First-principles data

compound; space group; case; method; remark; average electron effective mass [m_e]
PbZnI4; P3m1; (0001) in-plane biaxial strain of +2.4%; GLLB-SC; -; 0.54
Li2NbBiO6; R3; -; DFT (PBE); -; 0.64
CdVO3; Cmmm; -; revTPSS; -; 0.84
GaAlBN3; Cm; -; DFT (r2SCAN); -; 0.35
ordered In0.25Al0.75P0.5As0.5; R3m; -; DFT (PBEsol); -; 0.33
NaAuO; Cmme; -; DFT (PBEsol); -; 0.87
Zn4SSeTe2; Pm; -; PBE+D3; -; 0.09
Sc2TaNbO8; P2; -; DFT (PBE); -; 2.06
O3-NaCoO2; -; at 15 gigapascals; DFT (PBE); doubtful; 1.14
ordered Ba0.5Sr0.5HfO3; P4/mmm; -2% [001] uniaxial strain; DFT (PBEsol); -; 0.47
Hf3GeO8; Cmmm; -; LAK; -; 0.54
BaSn3O4; Cm; -; r²SCAN+rVV10; -; 0.70
La2ScAlO6; I4/m; in the unit cell of Lu2ScAlO6; DFT (r2SCAN); -; 0.61
GeSi3O8; C2; -1% biaxial strain in the (001) plane; PBE+D3(BJ); -; 0.60
Ba2AlTaO6; P4/mmm; in the unit cell of Sr2AlTaO6; DFT (PBEsol); -; 0.39
AlN; P63/mmc; at 1.5 gigapascals; DFT-LDA; -; 0.28